Simulation summary

bare Ru(0001), reaction [C2H2N3]H* + Ru(EtCp)2 → [C2H2N3]Ru(EtCp)* + EtCpH (Ru(EtCp)2 = bis(ethylcyclopentadienyl)ruthenium) at a full inhibitor layer of 1,2,4-triazole (bound by triazole → C2H3N3*; 3.8 per nm²), less one molecule per cell,, 1.57 nm² cell, gas at 10 Pa / transition-state theory on optB88-vdW//r2SCAN+rVV10 (remark: not checked against measurements; an unconfirmed saddle; the separated products may be too high; with estimated vibrations) / log10 of the site-normalised net rate (s⁻¹) at 150 °C, parallel reactions not considered -14.6 / log10 of the site-normalised net rate (s⁻¹) at 250 °C, parallel reactions not considered -12.1 / log10 of the site-normalised net rate (s⁻¹) at 350 °C, parallel reactions not considered -10.4
methylated amorphous SiO2 (a model of SiOCH), with 2.8 Si-CH3 and 1.4 OH per nm², reaction O-H* + butanal → O-(butanal·H)*, 1.45 nm² cell, gas at 10 Pa / transition-state theory on rev-vdW-DF2//r2SCAN+rVV10 (remark: this method missed its lab check on sticking probabilities; one patch of a glass that a learned potential made; the product can fall back, so it assumes a further step that takes 1 s; the slab may have a lower form) / log10 of the site-normalised net rate (s⁻¹) at 150 °C, parallel reactions not considered -11.6 / log10 of the site-normalised net rate (s⁻¹) at 250 °C, parallel reactions not considered -9.6 / log10 of the site-normalised net rate (s⁻¹) at 350 °C, parallel reactions not considered -9.6 / log10 of the site-normalised net rate (s⁻¹) at 450 °C, parallel reactions not considered -10.3
amorphous Si3N4, surface groups: 4.3 NH2/nm² + 4.3 NH/nm², reaction N-H* + HfCl4 → N-HfCl3* + HCl at a full inhibitor layer of benzotriazole (bound by benzotriazole + NH2* → C6H4N3* + NH3; 3.4 per nm²), less one molecule per cell,, cell footprint 1.16 nm², gas pressure set to 10 Pa / transition-state theory on rev-vdW-DF2//r2SCAN+rVV10 (remark: not checked against measurements; from a constrained structure, not a true saddle; its edge-sharing tetrahedra may be unusually reactive; one patch of a glass that a learned potential made; the slab has a lower form; with estimated vibrations) / log10 of the site-normalised net rate (s⁻¹) at 150 °C, parallel reactions not considered -3.3 / log10 of the site-normalised net rate (s⁻¹) at 250 °C, parallel reactions not considered -2.7 / log10 of the site-normalised net rate (s⁻¹) at 350 °C, parallel reactions not considered -2.5
bare Cu(111), reaction HfCp(NMe2)3 → Hf(C5H5)(NMe2)2* + NMe2* (HfCp(NMe2)3 = (cyclopentadienyl)tris(dimethylamido)hafnium) at a full inhibitor layer of HCOOH (bound by HCOOH → CHO2* + ½ H2; 6.7 per nm²), 1.48 nm² cell, gas at 10 Pa / transition-state theory on optB88-vdW//r2SCAN+rVV10 (remark: not checked against measurements; a lower path may exist; a surface atom is drawn up, over an unknown barrier; from a constrained structure, not a true saddle; the final products' energy is unknown; the inhibitors move aside, over an unknown barrier; with estimated vibrations) / log10 of the site-normalised net rate (s⁻¹) at 150 °C, parallel reactions not considered -15.1 / log10 of the site-normalised net rate (s⁻¹) at 250 °C, parallel reactions not considered -13.3 / log10 of the site-normalised net rate (s⁻¹) at 350 °C, parallel reactions not considered -12.0
clean tungsten (110) surface, reaction C6H6N* + H2 → aniline + H* at a full inhibitor layer of aniline (bound by aniline → C6H6N* + ½ H2; 2.0 per nm²), cell footprint 1.48 nm², gas pressure set to 10 Pa / transition-state theory on rev-vdW-DF2//r2SCAN+rVV10 (remark: r2SCAN+rVV10 missed its lab check on layers' densities and losses; a barrierless path may exist; includes a rearrangement of the surface; the adsorbed molecule has a nearly broken bond; the saddle covers only part of the step) / log10 of the site-normalised net rate (s⁻¹) at 150 °C, parallel reactions not considered -18.2 / log10 of the site-normalised net rate (s⁻¹) at 250 °C, parallel reactions not considered -10.9 / log10 of the site-normalised net rate (s⁻¹) at 350 °C, parallel reactions not considered -7.0 / log10 of the site-normalised net rate (s⁻¹) at 450 °C, parallel reactions not considered -4.8
bare Mo(110), reaction Ta(NtBu)(NMe2)3 → C10H26N4Ta* + H* (by C-H scission; Ta(NtBu)(NMe2)3 = (tert-butylimido)tris(dimethylamido)tantalum), 1.12 nm² cell, gas at 10 Pa / transition-state theory on optB88-vdW//r2SCAN+rVV10 (remark: r2SCAN+rVV10 missed its lab check on sticking probabilities; crowded by its periodic images; with estimated vibrations) / log10 of the site-normalised net rate (s⁻¹) at 150 °C, parallel reactions not considered 3.8 / log10 of the site-normalised net rate (s⁻¹) at 250 °C, parallel reactions not considered 4.1 / log10 of the site-normalised net rate (s⁻¹) at 350 °C, parallel reactions not considered 4.0 / log10 of the site-normalised net rate (s⁻¹) at 450 °C, parallel reactions not considered 4.0
TiN(111) with a full monolayer of O at the next-layer N lattice sites and 1/3 ML H bonded to O, reaction OH* + BuSH → SBu* + H2O (BuSH = butanethiol), cell footprint 0.93 nm², gas pressure set to 10 Pa / transition-state theory on optB88-vdW//r2SCAN+rVV10 (remark: r2SCAN+rVV10 missed its lab check on sticking probabilities) / log10 of the site-normalised net rate (s⁻¹) at 150 °C, parallel reactions not considered -26.5 / log10 of the site-normalised net rate (s⁻¹) at 250 °C, parallel reactions not considered -21.7 / log10 of the site-normalised net rate (s⁻¹) at 350 °C, parallel reactions not considered -18.4 / log10 of the site-normalised net rate (s⁻¹) at 450 °C, parallel reactions not considered -16.0
amorphous HfO2 with 6.7 OH per nm², reaction C3H9OSi* + H* → C3H10OSi at a full inhibitor layer of chlorotrimethylsilane (bound by SiMe3Cl + H* → SiC3H9* + HCl; 2.5 per nm²), 1.19 nm² cell / transition-state theory on HSE06-D3(BJ)//r2SCAN+rVV10 (remark: r2SCAN+rVV10 missed its lab check on layers' densities and losses; one patch of a glass that a learned potential made) / log10 of the site-normalised net rate (s⁻¹) at 150 °C, parallel reactions not considered -8.2 / log10 of the site-normalised net rate (s⁻¹) at 250 °C, parallel reactions not considered -3.1 / log10 of the site-normalised net rate (s⁻¹) at 350 °C, parallel reactions not considered 0.2 / log10 of the site-normalised net rate (s⁻¹) at 450 °C, parallel reactions not considered 2.7
amorphous Al2O3 film surface with an areal OH density of 7.2/nm², reaction O-H* + Mo(PhEt)2 → O-Mo(PhEt)(PhEt·H)* (Mo(PhEt)2 = bis(ethylbenzene)molybdenum) at a full inhibitor layer of acetylacetone (enol) (bound by Hacac + OH* → C5H7O2* + H2O; 3.6 per nm²), cell footprint 1.11 nm², gas pressure set to 10 Pa / transition-state theory on optB88-vdW//r2SCAN+rVV10 (remark: not checked against measurements; a higher saddle may lie on the way; crowded by its periodic images; one patch of a glass that a learned potential made; the product can fall back, so it assumes a further step that takes 1 s; the slab has a lower form; with estimated vibrations) / log10 of the site-normalised net rate (s⁻¹) at 150 °C, parallel reactions not considered -45.0 / log10 of the site-normalised net rate (s⁻¹) at 250 °C, parallel reactions not considered -37.5 / log10 of the site-normalised net rate (s⁻¹) at 350 °C, parallel reactions not considered -34.0
hydroxylated monoclinic ZrO2(-111), with 4.5 bridging OH per nm², reaction O-H* + HfCp(OMe)3 → O-Hf(OMe)3* + CpH (HfCp(OMe)3 = (cyclopentadienyl)trimethoxohafnium), 1.33 nm² cell, gas at 10 Pa / transition-state theory on HSE06-D3(BJ)//r2SCAN+rVV10 (remark: r2SCAN+rVV10 missed its lab check on sticking probabilities; includes a rearrangement of the surface) / log10 of the site-normalised net rate (s⁻¹) at 150 °C, parallel reactions not considered 4.1 / log10 of the site-normalised net rate (s⁻¹) at 250 °C, parallel reactions not considered 4.1 / log10 of the site-normalised net rate (s⁻¹) at 350 °C, parallel reactions not considered 4.1 / log10 of the site-normalised net rate (s⁻¹) at 450 °C, parallel reactions not considered 4.0